First-principles data

isolated Ti(ads) on biaxially strained Pt(111) (ε = −1.5%, compressive) by transition-state theory on PBEsol with r²SCAN+rVV10's prefactor (remark: not checked against measurements) → hop frequency per pathway in the easiest direction at 25 °C 3.2e+08 s⁻¹, hop frequency per pathway in the easiest direction at 100 °C 2.1e+09 s⁻¹, hop frequency per pathway in the easiest direction at 250 °C 1.9e+10 s⁻¹, hop frequency per pathway in the easiest direction at 400 °C 6.2e+10 s⁻¹
one NH3 molecule on free-standing trigonal-prismatic (1H) monolayer MoS2 with a vacancy cluster of one Mo and all six surrounding S, activated complex for permeation by r²SCAN+rVV10 (remark: the gas bonds to the opening on its way, and may stay there; the molecule can also react with the sheet) → longest N-H bond length in the molecule 1.071 Å, pore widening, taken as the average in-plane shift of the nearest atoms away from the guest 0.03 Å, maximum displacement d_max of any atom in the sheet 0.12 Å, ΔE_def of the membrane 0.12 eV, total spin magnetic moment 0.00 μB, largest counter-aligned local moment, magnitude within its PAW sphere 0.74 μB
CO on the clean W-terminated WC(0001) surface, associative (non-dissociative) adsorption at 1.14 nm⁻² by vdW-DF2 → min. d(C–W), adsorbate C to surface W 2.01 Å
amorphous In-Zn oxide (In:Zn = 2:1), In atom (bonded to 5 O and 1 H; to 5 O without the defect; 2.12 Å from the defect) at an O vacancy holding one H (charge +1; as H on metal; the missing O was bonded to 3 In and 1 Zn; nearest metals In at 2.3 Å, In at 2.4 Å, In at 2.4 Å, Zn at 2.7 Å and In at 2.9 Å) by r²SCAN (remark: such values missed their lab check, which had only other elements; a learned potential made the glass; the structure isn't a minimum in HSE06; includes a lasting rearrangement of the glass) → ¹¹⁵In quadrupolar coupling constant C_Q -176 MHz, quadrupolar asymmetry parameter ηQ 0.09
Cu(111)/double-layer graphene coincidence interface containing In, most stable site, solute coverage 1 atom/0.66 nm², coincidence of 12:13 surface cells, twist angle 16.1°, in-plane strain in graphene of -1.5% and -1.5% by r²SCAN+rVV10 (remark: an idealized interface, with no sites tried inside the graphene) → smallest In-Cu spacing around the In solute 2.61 Å, smallest In-C spacing around the In solute 3.03 Å, In solute charge from Bader analysis 0.40 e, Voronoi volume VV of solute In 16.3 Å^3
a free-standing (010) film of 6 cation layers cut from polar orthorhombic (Pca21) ZrO2, polar axis c, 2×1 cell, bare, doped with 2 Y for Zr and 1 O vacancy per 54 Å² cell, dopants in the second cation layer by LDA on r²SCAN+rVV10 geometries (remark: the same calculation in r2SCAN+rVV10 missed its lab check; the doped film is only metastable; the doped film is only metastable with the dopants in the middle; includes a rearrangement of a face with the dopants in the middle) → segregation energy relative to the middle of the film (negative = favorable) 0.193 eV per Y
ordered ZnSe0.25S0.75 [P-43m], C_S center, chemically ordered alloy by r²SCAN with HSE06 band edges (remark: a charge may not be stable; the host's gap may be too narrow) → (3+/2+) triple donor level above the valence band 0.19 eV, (3+/2+) triple donor level below the conduction band 2.84 eV, (2+/0) transition level above the valence band 0.26 eV, (2+/0) transition level below the conduction band 2.77 eV
TS3 (SiF3-NHSi(CH3)3 + HF, Si–N cleavage path, SiCN cluster model, aq.), 3 further explicit waters, etchant at 1 mol/L, associative path; at this point: Si-O forms by B3LYP-D4/C-PCM → length of the Si–N bond to the leaving group 1.846 Å, absolute value of the imaginary frequency 70 1/cm, internuclear distance of the nascent Si–O bond 3.104 Å, ∠(incoming group···central atom–leaving group) 69 °
4H-carborundum [P6_3mc], (Mg_Si–Mg_Si) defect complex, hexagonal and quasi-cubic Si sites, net spin 5 μB at charge +1 and 4 μB at charge 0, metastable configuration at charge 0 by HISS (remark: the spin is unsure) → generalized coordinate change ΔQ, charge states +1/0 0.81 amu^½ Å, largest atomic displacement between the +1 and 0 charge states 0.07 Å
sapphire (aluminum(III) oxide), (Ge_Al–Si_Al) defect complex, charge -1, spin 1/2, about C3 symmetry, nucleus: Al with 6 O at 1.81 to 1.99 Å, 4.09 Å from the atom with the most spin, mean of 3 alike by PBEsol on HSE06 geometries (remark: this charge is never the stable one) → ²⁷Al nuclear quadrupole coupling constant (NQCC) -4.60 MHz, integrated spin magnetization in the atom's Voronoi volume 0.001 electrons
low-density amorphous structure of InGaZnO4 at 4.75 grams per cubic centimetre, In atom (bonded to 5 O; 3.85 Å from the defect) at an O vacancy with one H 4.1 Å away (charge +1; as H on metal; the missing O was bonded to 2 Ga and 1 Zn; the metals nearest to the vacant site are Zn at 2.0 Å, Ga at 2.5 Å, Ga at 3.3 Å, In at 3.6 Å and In at 3.7 Å) by r²SCAN (remark: not checked against measurements; a learned potential made the glass; includes a lasting rearrangement of the glass; without the cell's charged background, about 0.2 eV higher per unit of positive charge; with the core hole its sign may differ) → In 1s XPS binding energy shift (initial-state approximation) referenced to the mean of all In sites in the defect-free film 0.60 eV, initial-state chemical shift of the In 1s XPS binding energy from the same atom's defect-free value 0.26 eV
columbium carbide (NbC) [Fm-3m], vacancy-mediated Ga diffusion, Nb-site substitutional–vacancy pair, vacancy also on the Nb site by r²SCAN (remark: not checked against measurements) → Eb(solute–vacancy), with Eb > 0 for attraction 0.01 eV
alpha-gallium mononitride, (In_Ga–H_i) defect complex, total magnetic moment 1 μB for q = 0 and 0 μB for q = -1, metastable configuration at q = 0 by HISS + one-dimensional multiphonon theory with HSE06 coupling (remark: one charge is never the lowest (negative U); the pair isn't bound at some charges; such values missed their lab check badly, and real capture can be far faster) → σn(T = 300 K) for direct multiphonon capture of an electron at a defect of charge 0 6.7e-15 cm²
splitting of Si(CH3)(NH2)2-NHSiH3 (model cluster for SiCN) at its Si–N bond by the HF2⁻ anion together with the NH4⁺ cation in aqueous medium, 1 M pre-complexed etchant, +3 explicit H2O, associative route, alternative to the lowest route found by ωB97M-V/SMD//B3LYP-D4 (remark: this method missed its lab check; ωB97M-V's Si-N barriers are far below those from measured etch rates) → Gibbs free energy barrier at 25 °C (largest rise from the reactants or any preceding minimum) 54.5 kJ/mol
Ta3N5 glass, one H2 molecule, at one cell's bottleneck, in a ring of 4 Ta and 4 N atoms, centred 1.98 Å from the nearest atom of the undisturbed glass, closest contact H to N 1.89 Å by transition-state theory on r²SCAN+rVV10 (remark: not checked against measurements; a learned potential made the glass; for the intact gas, which may also react with the glass; uncertain by an order of magnitude or more; a real film may be far more permeable) → log10 P at 25 °C for that cell (dilute-gas permeability P in mol/(m·s·Pa)) -49.4, log10 P at 200 °C for that cell (dilute-gas permeability P in mol/(m·s·Pa)) -36.2, log10 P at 400 °C for that cell (dilute-gas permeability P in mol/(m·s·Pa)) -29.5
HfSiO4 [I41/amd], F on O's site next to Ti on Hf's site, charge 0, spin 1/2, about Cs symmetry, nucleus: O with 1 Si at 1.63 Å, 1 Ti at 2.11 Å and 1 Hf at 2.25 Å, 2.11 Å from the atom with the most spin, mean of 2 alike by HSE → smallest-magnitude principal value of the ¹⁷O hyperfine tensor 3.52 MHz, intermediate-magnitude principal value of the ¹⁷O hyperfine tensor 4.53 MHz, ¹⁷O A-tensor eigenvalue of largest magnitude 5.14 MHz, core-polarisation term of the isotropic ¹⁷O HFCC -0.59 MHz
Pd2Si [P-62m], interstitial Mo by optB86b-vdW on r²SCAN geometries (remark: not checked against measurements; a lower, disordered structure isn't counted; it pushes an atom of Pd off its site) → solution energy of Mo relative to bulk Mo 2.27 eV
uncovered (110) face of tungsten, band of the symmetric C-H stretch of CH3 bonded to Si (one mode per cell) at the reacting site after the step SiMe3(NMe2) → SiMe3* + NMe2*, in-plane cell area of 1.1 nm² by rev-vdW-DF2 (remark: the product may have lower forms) → average length of the stretching bonds 1.105 Å
TaN [P-62m], dissolved Sn, rich limits set by the pure elements or spontaneous vacancies, ignoring other compounds by PBEsol on r²SCAN geometries (remark: the same calculation in r2SCAN missed its lab check; may not be converged with the cell's size; this route is in doubt) → equilibrium activation energy for diffusion by the Ta vacancy mechanism, relative to its most stable site (Ta-rich limit) 7.67 eV, equilibrium activation energy for diffusion by the Ta vacancy mechanism, relative to its most stable site (N-rich limit) 4.98 eV
gas-phase conversion of SiH2ClOH to SiH2(OH)2 via protonolysis by H2O with release of HCl by transition-state theory with Eckart tunneling on ωB97M-V//ωB97X-D3(BJ) (remark: this method missed its lab check on rates) → log10 k at 100 °C (high-pressure limit, k in cm³ molecule⁻¹ s⁻¹) -23.4, log10 k at 200 °C (high-pressure limit, k in cm³ molecule⁻¹ s⁻¹) -21.4, log10 k at 300 °C (high-pressure limit, k in cm³ molecule⁻¹ s⁻¹) -20.1, log10 k at 400 °C (high-pressure limit, k in cm³ molecule⁻¹ s⁻¹) -19.2
La2Si2O7 glass, one Kr atom, lowest-energy solute site in one amorphous cell, centred 1.35 Å from the nearest atom of the solute-free host, minimum solute–host separation r(Kr–O) = 3.02 Å by r²SCAN+rVV10 (remark: not checked against measurements; a learned potential made the glass; bonds of the glass change; counted from a lower form of the glass) → incorporation energy E_inc (free-gas reference, negative means bound) 0.33 eV, vibrational zero-point contribution to the solution energy E_sol 0.02 eV
gas-phase electron-impact process ScCl3·py + e⁻ → ScCl2·py⁺ + Cl + 2 e⁻, py: pyridine by PBE0-D3(BJ)//ωB97X-D3(BJ) (remark: not checked against measurements) → reaction threshold energy from thermochemistry at 0 K 10.93 eV
otherwise H-covered Ge(110), reaction Si2H5* + H* → SiH2* + SiH4(g) (elimination from an adsorbed fragment; the group's SiH3 leaves with the other site's H) at two bonded surface atoms (Ge-Si2H5 and Ge-H), 1.36 nm² cell by r²SCAN+rVV10 (remark: not checked against measurements; other bonds change too) → ΔE_rxn (separated products) 1.67 eV, reaction energy, final state = products on the surface before desorption 1.48 eV, desorption energy of the gaseous product 0.19 eV
Ge(OH)3-SiH3 + HO2⁻ reaction in aqueous solution (Ge–Si bond oxidation, SiGe cluster model), stepwise oxidative pathway, 1 M etchant, 3 added explicit waters by LC-ωPBE-D3(BJ)/SMD//B3LYP-D4 (remark: this method missed its lab check; ωB97M-V's barriers for Ge and SiGe are far above those from measured etch rates) → maximum Gibbs energy rise from the reactants or any on- or off-path minimum to a later transition state at 25 °C 82.3 kJ/mol, log10(k_Eyring/s⁻¹) per bond at 25 °C with 1 mol/L etchant -1.6